Simulation summary

When a Br atom (bonded to Hf, and to Mo of the surface; one of 2 alike) of intact adsorbed HfBr4 on bare Mo(110) (coverage 0.89 per nm²) is calculated with PBEsol ΔSCF on r²SCAN+rVV10 geometries (remark: its lab check passed, but had no case like this; partly dissociated, with a bond stretched by over 18%), the E_B(Br 3d5/2) (E_F = 0, calibrated to one experimental line) is 69.53 eV.

We ran PBEsol ΔSCF on r²SCAN+rVV10 geometries on a Br atom (bonded to 2 Ru of the surface) of reacted TiBr4 (split into Br3Ti (on Al and Ru) and Br (on Ru)) on bare RuAl(110) (coverage 1.00 per nm²) (remark: its lab check passed, but had no case like this; other products may be lower) and found that its E_B(Br 3d5/2) (E_F = 0, calibrated to one experimental line) is 69.03 eV.

We ran RPBE ΔSCF on r²SCAN+rVV10 geometries on a Br atom (bonded to Hf, and to Ru of the surface; one of 2 alike) of intact adsorbed HfBr4 on uncovered (0001) face of ruthenium (adsorbate coverage of 0.99 per nm²) (remark: its lab check passed, but had no case like this) and found that its E_B(Br 3d5/2) (E_F = 0, calibrated to one experimental line) is 69.31 eV.

When a Br atom (bonded to Hf, and to Cu of the surface; one of 2 alike) of intact adsorbed HfBr4 on uncovered (111) face of copper (adsorbate coverage of 1.14 per nm²) is calculated with PBEsol ΔSCF on r²SCAN+rVV10 geometries (remark: its lab check passed, but had no case like this), the E_B(Br 3d5/2) (E_F = 0, calibrated to one experimental line) is 69.01 eV.

When a Br atom (in Br3Si; bonded to Si; one of 2 alike) of reacted SiBr4 (split into Br3Si (on Ni and Si) and Br (on Si)) on bare Pnma-NiSi(010) (shortest cell edge along b) (adsorbate coverage of 0.89 per nm²) is calculated with RPBE ΔSCF on r²SCAN+rVV10 geometries (remark: its lab check passed, but had no case like this; the thin slab distorts; the surface is metastable, as it has a lower form; other products may be lower), the E_B(Br 3d5/2) (E_F = 0, calibrated to one experimental line) is 69.70 eV.

We ran PBEsol ΔSCF on r²SCAN+rVV10 geometries on a Br atom (in Br3Si; bonded to Si; one of 2 alike) of reacted SiBr4 (split into Br3Si (on Al and Ni) and Br (on Al and Ni)) on bare NiAl(110) (coverage 1.08 per nm²) (remark: its lab check passed, but had no case like this; other products may be lower) and found that its E_B(Br 3d5/2) (E_F = 0, calibrated to one experimental line) is 69.25 eV.

We ran HSE06 ΔSCF on r²SCAN+rVV10 geometries on a Br atom (bonded to Br, and to N of the surface; accepting an H bond from N) of intact adsorbed Br2 on β-Si₃N₄(0001) slab terminated by 6.0 NH₂ and 6.0 NH per square nanometer of surface (adsorbate coverage of 0.67 per nm²) (remark: its lab check passed, but had no case like this; less sure, as electrons probably drifted into a level that the hole pulls down) and found that its Br 3d5/2 core ionization energy (relative to the vacuum level of the surface with no adsorbate, calibrated using one experimental peak) is 73.99 eV.

When a Br atom (bonded to H, and to Ir of the surface; donating an H bond to O) of intact adsorbed HBr on (2×2)-O_fcc/Ir(111) at θ_O = 0.25 (adsorbate coverage of 0.98 per nm²) is calculated with r²SCAN ΔSCF on r²SCAN+rVV10 geometries (remark: at best metastable, as a reacted form is lower), the E_B(Br 3d5/2) (E_F = 0, calibrated to one experimental line) is 70.23 eV.

We ran HSE06 ΔSCF on r²SCAN+rVV10 geometries on a Br atom (bonded to Hf, and to Hf of the surface) of intact adsorbed HfBr4 on a-HfO₂ (6.7 OH/nm²) (adsorbate coverage of 0.84 per nm²) (remark: its lab check passed, but had no case like this; one small patch, and a learned potential made the glass) and found that its Br 3d5/2 core ionization energy (relative to the vacuum level of the surface with no adsorbate, calibrated using one experimental peak) is 73.36 eV.

We ran PBEsol ΔSCF on r²SCAN+rVV10 geometries on a Br atom (bonded to Ti; one of 2 alike) of intact adsorbed TiBr4 on a-Al₂O₃ (7.2 OH/nm²) (adsorbate coverage of 0.90 per nm²) (remark: its lab check passed, but had no case like this; one small patch, and a learned potential made the glass; the surface is metastable, as it has a lower form; partly dissociated, with a bond stretched by over 18%; a bond of the surface opens) and found that its Br 3d5/2 core ionization energy (relative to the vacuum level of the surface with no adsorbate, calibrated using one experimental peak) is 73.15 eV.

When a Br atom (in Br3Si; bonded to Si; one of 3 alike) of reacted SiBr4 (split into Br3Si (on Si) and Br (on Si)) on bare Si(100), with buckled dimers (p(2×2)) (coverage 0.85 per nm²) is calculated with HSE06 ΔSCF on r²SCAN+rVV10 geometries (remark: its lab check passed, but had no case like this; other products may be lower), the Br 3d5/2 core ionization energy (relative to the vacuum level of the surface with no adsorbate, calibrated using one experimental peak) is 74.86 eV.

When a Br atom (bonded to 3 Rh of the surface; one of 3 alike) of reacted SiBr4 (split into BrSi (on Rh) and 3 × Br (on Rh)) on uncovered (111) face of rhodium (adsorbate coverage of 1.01 per nm²) is calculated with PBEsol ΔSCF on r²SCAN+rVV10 geometries (remark: its lab check passed, but had no case like this; other products may be lower), the E_B(Br 3d5/2) (E_F = 0, calibrated to one experimental line) is 69.13 eV.

We ran PBEsol ΔSCF on r²SCAN+rVV10 geometries on a Br atom (bonded to Si and Co of the surface; one of 2 alike) of reacted Br2 (split into 2 × Br (on Co and Si)) on bare CoSi2(111), ending in a Si-Co-Si trilayer (coverage 0.91 per nm²) (remark: its lab check passed, but had no case like this; other products may be lower) and found that its E_B(Br 3d5/2) (E_F = 0, calibrated to one experimental line) is 69.03 eV.